First-principles data

Q: What does HSE06 on r²SCAN geometries give for an O atom (bonded to 2 Ga and 1 Zn; 2.70 Å from the defect) at an O vacancy with one H 2.9 Å away (charge -1; as H on metal; the missing O was bonded to 3 Ga; the metals nearest to the vacant site are Ga at 1.5 Å, Ga at 1.6 Å, Ga at 2.1 Å, Ga at 3.1 Å and Ga at 3.5 Å) in amorphous Ga-Zn oxide (Ga:Zn = 5:1) (remark: such values missed their lab check; a learned potential made the glass; metals trap two of the electrons)?
A: The C_Q(¹⁷O) is 5.67 MHz.

Task: estimate the LAK on r²SCAN geometries result for an O atom (neighbours Ga at 1.88 Å (which has 5 O), Zn at 1.99 Å (4 O), Ga at 2.09 Å (4 O), In at 2.24 Å (6 O); 3.84 Å from the defect) at interstitial H (charge -1; as H on metal; nearest metals Ga at 1.8 Å, In at 1.9 Å, Ga at 3.1 Å, Ga at 3.3 Å and Ga at 3.3 Å) in amorphous In-Ga-Zn oxide (In:Ga:Zn = 1:3:2) (remark: such values missed their lab check; a learned potential made the glass; usually not the lowest form at this charge; includes a lasting rearrangement of the glass).
Answer: C_Q(¹⁷O) 2.74 MHz and asymmetry parameter η of the electric field gradient tensor 0.56

Task: estimate the r2SCAN result for an O atom (neighbours In at 2.09 Å (which has 5 O), In at 2.10 Å (5 O), In at 2.27 Å (6 O), In at 2.34 Å (5 O); 2.43 Å from the defect) at an O vacancy holding one H (charge -1; as H on metal; the missing O was bonded to 4 In; nearest metals In at 2.0 Å, In at 2.2 Å, In at 2.3 Å, In at 2.4 Å and Zn at 3.3 Å) in amorphous In-Zn-O with In:Zn = 5:1 (remark: such values missed their lab check; a learned potential made the glass; it may ionize in a larger cell; metals trap two of the electrons, and in HSE06 such forms are almost never as stable as charge +1).
Answer: C_Q(¹⁷O) 2.06 MHz and asymmetry parameter η of the electric field gradient tensor 0.03

Q: What does LAK on r²SCAN geometries give for an O atom (bonded to 3 In and 1 Ga; 2.71 Å from the defect) at interstitial H (charge -1; as H on metal; nearest metals Ga at 1.6 Å, In at 2.0 Å, Zn at 3.0 Å, Ga at 3.1 Å and In at 3.5 Å) in amorphous multicomponent oxide with In, Ga and Zn cations in a mole ratio of 2:3:1 (remark: such values missed their lab check; a learned potential made the glass; usually not the lowest form at this charge; includes a lasting rearrangement of the glass)?
A: The C_Q(¹⁷O) is -2.53 MHz.

Q: What does HSE06 on r²SCAN geometries give for an O atom (bonded to 3 Ga; to 1 In and 3 Ga without the defect; 2.89 Å from the defect) at an O vacancy (charge 0; the missing O was bonded to 3 Ga; nearest metals Ga at 1.5 Å, Ga at 1.6 Å, Ga at 2.1 Å, Ga at 3.3 Å and Ga at 3.4 Å) in amorphous In-Ga oxide (In:Ga = 1:5) (remark: such values missed their lab check; a learned potential made the glass)?
A: The C_Q(¹⁷O) is 3.08 MHz.

Task: estimate the LAK on r²SCAN geometries result for an O atom (bonded to 3 In and 1 Zn at 1.97 to 2.25 Å) in amorphous multicomponent oxide with In, Ga and Zn cations in a mole ratio of 3:1:1 (defect-free, melt-quenched sample 5) (remark: such values missed their lab check; a learned potential made the glass).
Answer: C_Q(¹⁷O) 1.53 MHz

Task: estimate the r²SCAN with semicore states result for an O atom (bonded to 2 In and 1 Ga at 2.07 to 2.28 Å) in amorphous In-Ga-Zn oxide (In:Ga:Zn = 10:1:1) (defect-free, quenched sample 7) (remark: such values missed their lab check; a learned potential made the glass).
Answer: C_Q(¹⁷O) -4.14 MHz

Q: What does HSE06 on r²SCAN geometries give for an O atom (bonded to 2 Ga and 1 Zn; to 1 In, 1 Ga and 2 Zn without the defect; 1.93 Å from the defect) at an O vacancy (charge +2; the missing O was bonded to 1 In and 2 Ga; nearest metals Ga at 1.8 Å, In at 2.4 Å, Ga at 2.7 Å, Ga at 3.2 Å and In at 3.6 Å) in amorphous multicomponent oxide with In, Ga and Zn cations in a mole ratio of 1:1:2 (remark: such values missed their lab check; a learned potential made the glass)?
A: The C_Q(¹⁷O) is 6.09 MHz.

Q: What does HSE06 on r²SCAN geometries give for an O atom (bonded to 2 In and 1 Ga; 2.58 Å from the defect) at interstitial H (charge -1; as a hydroxyl; nearest metals Ga at 2.3 Å, Ga at 2.5 Å, In at 2.6 Å, Ga at 2.6 Å and In at 2.9 Å) in amorphous In-Ga-O with In:Ga = 1:1 (remark: such values missed their lab check; a learned potential made the glass; metals trap two of the electrons, and in HSE06 such forms are almost never as stable as charge +1; includes a lasting rearrangement of the glass)?
A: The C_Q(¹⁷O) is 6.14 MHz.

Task: estimate the r2SCAN result for an O atom (bonded to 4 In; 3.85 Å from the defect) at interstitial H (charge -1; as H on metal; nearest metals Ga at 1.6 Å, In at 2.8 Å, In at 3.1 Å, In at 3.3 Å and Ga at 3.3 Å) in amorphous multicomponent oxide with In, Ga and Zn cations in a mole ratio of 4:1:1 (remark: such values missed their lab check; a learned potential made the glass; usually not the lowest form at this charge).
Answer: C_Q(¹⁷O) 1.93 MHz and asymmetry parameter η of the electric field gradient tensor 0.78

Task: estimate the LAK on r²SCAN geometries result for an O atom (bonded to 2 In, 1 Ga and 1 Zn; 2.80 Å from the defect) at an O vacancy (charge 0; the missing O was bonded to 1 In, 1 Ga and 1 Zn; nearest metals Zn at 1.5 Å, Ga at 1.7 Å, In at 2.5 Å, In at 3.1 Å and Ga at 3.4 Å) in amorphous multicomponent oxide with In, Ga and Zn cations in a mole ratio of 3:2:1 (remark: such values missed their lab check; a learned potential made the glass).
Answer: C_Q(¹⁷O) 1.25 MHz

Q: What does r2SCAN give for an O atom (bonded to 1 In and 2 Ga; 2.50 Å from the defect) at interstitial H (charge -1; as H on metal; nearest metals In at 1.8 Å, Ga at 2.3 Å, Ga at 2.5 Å, In at 3.0 Å and In at 3.1 Å) in amorphous In-Ga oxide (In:Ga = 1:2) (remark: such values missed their lab check; a learned potential made the glass; usually not the lowest form at this charge)?
A: The C_Q(¹⁷O) is 6.91 MHz and the asymmetry parameter η of the electric field gradient tensor is 0.20.

Q: What does HSE06 on r²SCAN geometries give for an O atom (neighbours Ga at 1.88 Å (which has 4 O), Ga at 1.91 Å (4 O), Ga at 1.91 Å (4 O); 2.65 Å from the defect) at interstitial H (charge -1; as H on metal; nearest metals Zn at 1.7 Å, Zn at 1.7 Å, Ga at 2.5 Å, Ga at 3.1 Å and Ga at 3.3 Å) in amorphous Ga-Zn-O with Ga:Zn = 2:1 (remark: such values missed their lab check; a learned potential made the glass; usually not the lowest form at this charge; includes a lasting rearrangement of the glass)?
A: The C_Q(¹⁷O) is 6.61 MHz and the asymmetry parameter η of the electric field gradient tensor is 0.31.

Task: estimate the LAK on r²SCAN geometries result for an O atom (bonded to 3 In and 1 Zn at 2.00 to 2.34 Å) in amorphous multicomponent oxide with In, Ga and Zn cations in a mole ratio of 5:1:6 (defect-free, melt-quenched sample 7) (remark: such values missed their lab check; a learned potential made the glass).
Answer: C_Q(¹⁷O) 2.93 MHz

Q: What does HSE06 on r²SCAN geometries give for an O atom (bonded to 1 In, 2 Ga and 1 Zn; 3.52 Å from the defect) at interstitial H (charge +1; as a hydroxyl; nearest metals Ga at 2.4 Å, Zn at 2.4 Å, Ga at 2.9 Å, Zn at 3.0 Å and In at 3.3 Å) in amorphous In-Ga-Zn oxide (In:Ga:Zn = 2:1:2) (remark: such values missed their lab check; a learned potential made the glass; the sign means little, as η is near 1)?
A: The C_Q(¹⁷O) is -1.99 MHz.

Q: What does LAK on r²SCAN geometries give for an O atom (bonded to 2 Ga and 2 Zn; 3.49 Å from the defect) at an O vacancy holding one H (charge +1; as H on metal; the missing O was bonded to 2 Ga and 1 Zn; nearest metals Ga at 1.6 Å, Zn at 2.6 Å, Ga at 2.7 Å, Ga at 2.9 Å and Ga at 3.1 Å) in amorphous In-Ga-Zn oxide (In:Ga:Zn = 1:2:1) (remark: such values missed their lab check; a learned potential made the glass)?
A: The C_Q(¹⁷O) is -3.26 MHz.

Task: estimate the HSE06 on r²SCAN geometries result for an O atom (bonded to 2 In, 1 Ga and 1 Zn; 2.67 Å from the defect) at interstitial H (charge -1; as H on metal; nearest metals In at 1.8 Å, Zn at 2.0 Å, Ga at 2.7 Å, In at 2.8 Å and Zn at 2.9 Å) in amorphous In-Ga-Zn oxide (In:Ga:Zn = 3:1:2) (remark: such values missed their lab check; a learned potential made the glass; usually not the lowest form at this charge; includes a lasting rearrangement of the glass).
Answer: C_Q(¹⁷O) -3.35 MHz

Q: What does LAK on r²SCAN geometries give for an O atom (bonded to 2 In and 1 Ga; 3.21 Å from the defect) at interstitial H (charge -1; as a hydroxyl; nearest metals In at 2.6 Å, Ga at 2.7 Å, In at 2.8 Å, Ga at 2.8 Å and In at 2.8 Å) in amorphous In-Ga-Zn oxide (In:Ga:Zn = 2:2:1) (remark: such values missed their lab check; a learned potential made the glass; metals trap two of the electrons, and in HSE06 such forms are almost never as stable as charge +1; includes a lasting rearrangement of the glass)?
A: The C_Q(¹⁷O) is 3.91 MHz.

Q: What does r2SCAN give for an O atom (bonded to 4 In; 3.59 Å from the defect) at an O vacancy holding two H (charge +2; as one H on metal and a hydroxyl; the missing O was bonded to 3 In and 1 Ga; nearest metals Ga at 2.0 Å, In at 2.1 Å, In at 2.2 Å, In at 2.4 Å and In at 3.6 Å) in amorphous In-Ga oxide (In:Ga = 3:1) (remark: such values missed their lab check; a learned potential made the glass; the sign means little, as η is near 1)?
A: The C_Q(¹⁷O) is 2.58 MHz and the asymmetry parameter η of the electric field gradient tensor is 0.93.

Q: What does r2SCAN give for an O atom (bonded to 2 In and 2 Zn; 3.94 Å from the defect) at interstitial H (charge -1; as a hydroxyl; nearest metals Zn at 2.5 Å, Zn at 2.6 Å, Zn at 2.6 Å, In at 2.7 Å and In at 2.7 Å) in amorphous In-Zn-O with In:Zn = 1:2 (remark: such values missed their lab check; a learned potential made the glass; it may ionize in a larger cell; metals trap two of the electrons, and in HSE06 such forms are almost never as stable as charge +1; includes a lasting rearrangement of the glass)?
A: The C_Q(¹⁷O) is -1.11 MHz and the asymmetry parameter η of the electric field gradient tensor is 0.87.

Task: estimate the r²SCAN with semicore states result for an O atom (bonded to 4 In at 2.11 to 2.33 Å) in amorphous In-Zn-O with In:Zn = 2:1 (defect-free, melt-quenched sample 3) (remark: such values missed their lab check; a learned potential made the glass; the sign means little, as η is near 1).
Answer: C_Q(¹⁷O) 2.22 MHz

Task: estimate the LAK on r²SCAN geometries result for an O atom (bonded to 4 In; 2.72 Å from the defect) at interstitial H (charge +1; as a hydroxyl; nearest metals In at 2.5 Å, In at 2.6 Å, In at 2.7 Å, In at 2.8 Å and In at 3.0 Å) in In2O3 in the amorphous state (remark: such values missed their lab check; a learned potential made the glass; the sign means little, as η is near 1).
Answer: C_Q(¹⁷O) -0.82 MHz

Q: What does r2SCAN give for an O atom (bonded to 1 In and 3 Zn; 2.99 Å from the defect) at interstitial H (charge +1; as a hydroxyl; nearest metals Zn at 2.3 Å, Zn at 2.3 Å, Zn at 2.6 Å, Zn at 2.6 Å and Zn at 2.7 Å) in amorphous In-Zn-O with In:Zn = 1:5 (remark: such values missed their lab check; a learned potential made the glass)?
A: The C_Q(¹⁷O) is -1.57 MHz and the asymmetry parameter η of the electric field gradient tensor is 0.20.

Q: What does LAK on r²SCAN geometries give for an O atom (of a hydroxyl; neighbours Ga at 1.97 Å (which has 4 O), Ga at 2.04 Å (4 O), Zn at 2.09 Å (4 O); H at 1.002 Å; 1.0 Å from the defect) at interstitial H (charge -1; as a hydroxyl; nearest metals Ga at 2.3 Å, Zn at 2.6 Å, Ga at 2.6 Å, In at 2.8 Å and Zn at 2.9 Å) in amorphous multicomponent oxide with In, Ga and Zn cations in a mole ratio of 1:4:1 (remark: such values missed their lab check; a learned potential made the glass; metals trap two of the electrons, and in HSE06 such forms are almost never as stable as charge +1; includes a lasting rearrangement of the glass)?
A: The C_Q(¹⁷O) is -4.63 MHz and the asymmetry parameter η of the electric field gradient tensor is 0.73.

Q: What does HSE06 on r²SCAN geometries give for an O atom (bonded to 1 In, 1 Ga and 2 Zn; 2.56 Å from the defect) at an O vacancy holding one H (charge -1; as H on metal; the missing O was bonded to 2 In and 1 Ga; nearest metals Ga at 2.0 Å, In at 2.4 Å, In at 2.4 Å, Zn at 3.1 Å and Ga at 3.1 Å) in amorphous multicomponent oxide with In, Ga and Zn cations in a mole ratio of 2:1:3 (remark: such values missed their lab check; a learned potential made the glass; it may ionize in a larger cell; metals trap two of the electrons, and in HSE06 such forms are almost never as stable as charge +1; includes a lasting rearrangement of the glass)?
A: The C_Q(¹⁷O) is -3.87 MHz.

Q: What does HSE06 on r²SCAN geometries give for an O atom (bonded to 2 In and 1 Ga; 3.34 Å from the defect) at an O vacancy (charge +2; the missing O was bonded to 2 In and 1 Ga; nearest metals In at 2.2 Å, In at 2.2 Å, Ga at 2.9 Å, In at 3.1 Å and Ga at 3.2 Å) in amorphous In-Ga-O with In:Ga = 2:1 (remark: such values missed their lab check; a learned potential made the glass)?
A: The C_Q(¹⁷O) is 3.43 MHz.

Task: estimate the r2SCAN result for an O atom (bonded to 3 In; 3.57 Å from the defect) at an O vacancy with one H 3.5 Å away (charge -1; as H on metal; the missing O was bonded to 3 In and 1 Zn; the metals nearest to the vacant site are In at 1.9 Å, In at 2.2 Å, In at 2.2 Å, In at 2.4 Å and Zn at 2.9 Å) in amorphous multicomponent oxide with In, Ga and Zn cations in a mole ratio of 4:2:3 (remark: such values missed their lab check; a learned potential made the glass; it may ionize in a larger cell; metals trap two of the electrons, and in HSE06 such forms are almost never as stable as charge +1).
Answer: C_Q(¹⁷O) 3.35 MHz and asymmetry parameter η of the electric field gradient tensor 0.88

Q: What does LAK on r²SCAN geometries give for an O atom (bonded to 3 In and 1 Zn at 1.95 to 2.18 Å) in amorphous In-Zn oxide (In:Zn = 1:1) (defect-free, quenched sample 7) (remark: such values missed their lab check; a learned potential made the glass; the sign means little, as η is near 1)?
A: The C_Q(¹⁷O) is -1.52 MHz.

Q: What does HSE06 on r²SCAN geometries give for an O atom (bonded to 2 Ga and 2 Zn; 3.05 Å from the defect) at an O vacancy (charge 0; the missing O was bonded to 1 Ga and 2 Zn; nearest metals Ga at 1.5 Å, Zn at 1.5 Å, Zn at 2.1 Å, Ga at 3.2 Å and Zn at 3.4 Å) in amorphous Ga-Zn-O with Ga:Zn = 1:2 (remark: such values missed their lab check; a learned potential made the glass; the sign means little, as η is near 1)?
A: The C_Q(¹⁷O) is 4.62 MHz.

Q: What does HSE06 on r²SCAN geometries give for an O atom (bonded to 2 Ga and 1 Zn; 2.81 Å from the defect) at an O vacancy (charge +2; the missing O was bonded to 2 Ga and 1 Zn; nearest metals Ga at 2.0 Å, Ga at 2.1 Å, Zn at 2.1 Å, Ga at 2.2 Å and Ga at 3.2 Å) in amorphous Ga-Zn-O with Ga:Zn = 1:1 (remark: such values missed their lab check; a learned potential made the glass; includes a lasting rearrangement of the glass)?
A: The C_Q(¹⁷O) is 5.37 MHz.

Q: What does r2SCAN give for an O atom (bonded to 4 Zn; 3.04 Å from the defect) at an O vacancy (charge +2; the missing O was bonded to 4 Zn; nearest metals Zn at 1.6 Å, Zn at 1.9 Å, Zn at 2.2 Å, Zn at 2.5 Å and Zn at 3.1 Å) in amorphous Ga-Zn-O with Ga:Zn = 1:5 (remark: such values missed their lab check; a learned potential made the glass; includes a lasting rearrangement of the glass; the sign means little, as η is near 1)?
A: The C_Q(¹⁷O) is 1.60 MHz and the asymmetry parameter η of the electric field gradient tensor is 0.91.